formula  theory  remark  result
(20-21) grain boundary in Ru with interstitial O at site 1  r²SCAN (our DFT code, on a learned potential's structure)  -  specific resistance 0.787 fΩ m²
Si⁴⁺–O–Si⁴⁺ diffusion path of sulfur across site 28 (Si–O–Si = 140°) in a-SiO₂ structure A  HSE06 (CP2K, on relaxed structures, auxiliary basis: admm-tz2p, cutoff ry: 1200, force limit: 0.02)  -  migration barrier 0.78 eV
P-doped a-Ti₀.₅₀(Si,Ge)0.50/Si₀.₅Ge₀.₅ contact (sample 4, dopant on Ge site 6 of the film, next to 7 Ti, 1 Ge and 1 Si)  HSE06 + spin-orbit coupling  -  segregation energy from the bulk -1.40 eV; shift of the electron barrier 0.068 eV
chemisorbed O on 1 ML Al/Nb(110) strained by -3%  PET-MAD (a learned potential, free layers: 4, layers: 8)  -  O adsorption energy at 1/4 ML -5.49 eV; O adsorption energy from 1/4 to 1/2 ML -5.44 eV; O adsorption energy from 1/2 to 1 ML -6.07 eV; upright O vibration at 1/4 ML 357 cm⁻¹
silicon diffusion from Si²⁺ via O to Si⁴⁺ in model A of the Si(001)/SiO₂ interface (across-type hop 19, ∠Si–O–Si = 144°)  HSE06 (CP2K, on relaxed structures, arrangements: 5, auxiliary basis: admm-tz2p, force limit: 0.025)  -  formation energy relative to the atom in crystalline Si 4.37 eV
a Σ17(530) grain boundary in Cu with O in hole 1  r²SCAN (VASP, on a learned potential's structure, cutoff ev: 450, mesh ang: 32)  -  segregation energy per defect -1.19 eV
oxygen on a monolayer of Al on W(110) at -3.2% strain  PET-MAD (a learned potential)  -  O adsorption energy at 1/4 ML -5.27 eV; O adsorption energy from 1/4 to 1/2 ML -5.00 eV; O adsorption energy from 1/2 to 1 ML -6.01 eV; upright O vibration at 1/4 ML 395 cm⁻¹
boron dopant replacing silicon at site 5 of atomic plane 2 (coordinated by 4 Si) at the interface between silicon and amorphous Ti₀.₅₀Si₀.₅₀, wide sample 6  HSE06 + spin-orbit coupling  -  segregation energy from the bulk -0.98 eV; shift of the electron barrier 0.184 eV
C-decorated Σ11(113) Cu GB (interstitial positions 1 and 3 occupied, 3-fold cell)  r2SCAN  -  segregation energy per defect -0.68 eV; boundary energy -0.33 J/m²; excess volume 0.560 Å; specific resistance 0.638 fΩ m²
Se jump along the O-Si⁴⁺-O unit at site 21, with Si-O-Si bond angles of 150° and 141°, in model B of the SiO₂/Si(001) interface  PET-MAD (a learned potential)  -  migration barrier 0.45 eV
sample 14 of the contact of amorphous Ti₀.₅₀Si₀.₅₀ on silicon with Si replaced by S at plane 2, site 1 (4 Si neighbours)  r²SCAN (our DFT code, on VASP's structure, k points: 4)  -  segregation energy from the bulk -2.07 eV; shift of the electron barrier -0.09 eV
BF insertion step at the FH₂Si–OH bond  CCSD(T) at the basis limit  -  insertion barrier 32.25 kJ/mol; reaction energy -194.28 kJ/mol
atomic oxygen on the V(110) surface following a 100 L O₂ exposure at 350 K  kinetic Monte Carlo on the mean of r²SCAN and BEEF-vdW  a bulk oxide is more stable  oxygen coverage 1 ML
Si hopping along O-Ir(for Si⁴⁺)-O at a Si(110)/SiO2 interface, model D (around 29: Si-O-Si 158° and 144°)  HSE06 (CP2K, on relaxed structures, arrangements: 3, mesh: 1)  -  energy change in the hop -0.970 eV
a Σ3(112) grain boundary in Mo with O in hole 1 and C in hole 2, in a 2-fold cell  r²SCAN (our DFT code, on a learned potential's structure)  -  specific resistance 1.335 fΩ m²
sample 4 of the contact of amorphous Ni₀.₅₀Si₀.₅₀ on silicon with Si replaced by Se at plane 2, site 2 (4 Si neighbours)  a tunnelling model on r²SCAN (VASP, unrelaxed)  -  log10 of the contact resistivity in Ω cm² -9.44
variant 2 of the Ru (10-15) GB  r²SCAN (VASP, on a learned potential's structure, cutoff ev: 450, mesh ang: 45, semicore: True)  -  boundary energy 1.917 J/m²
Σ3(111) grain boundary in Mo with S at interstitial site 1  PET-MAD (a learned potential)  -  segregation energy per defect -1.89 eV; boundary energy 0.0400 J/m²; excess volume 0.723 Å
chemisorbed O on 1 ML Zn/Os(0001) strained by +5%  the mean of r²SCAN and BEEF-vdW  -  O adsorption energy at 1/4 ML -2.27 eV; upright O vibration at 1/4 ML 360 cm⁻¹; energy of swapping the top two layers under oxygen 1.1 eV/atom
Sb migration along the O–Si⁴⁺–O path in a-SiO₂ containing an oxygen vacancy (around site 105, Si–O–Si angles 144° and 167°)  HSE06 (VASP, on relaxed structures, arrangements: 3, force limit: 0.02)  -  energy change in the hop -0.630 eV
C for Si in plane 4 (site 1, with 2 Ge and 2 Si as neighbours) at a contact of amorphous Ti0.62(Si,Ge)0.38 on Si0.5Ge0.5, sample 1  r2SCAN  -  volume added by the dopant -15.6 Å³; energy left once the dopant is taken out 0.00063 eV; volume change left once the dopant is taken out, in size 0.017 Å³
a Σ5(310) grain boundary in Cu  r2SCAN  -  boundary energy 0.969 J/m²; excess volume 0.283 Å; specific resistance 0.151 fΩ m²
atomic oxygen on the Os(0001) surface following a 3 L O₂ exposure at 350 K  the mean of r²SCAN and BEEF-vdW  -  adsorption energy of the last O atoms -2.06 eV; mean O adsorption energy -2.46 eV
C in a void of the film (site 3, with 1 Ti and 3 Si as neighbours) at a contact of amorphous Ti0.50Si0.50 on Si, sample 1  r2SCAN  -  volume added by the dopant 4.02 Å³; energy left once the dopant is taken out 0.00068 eV; volume change left once the dopant is taken out, in size 0.018 Å³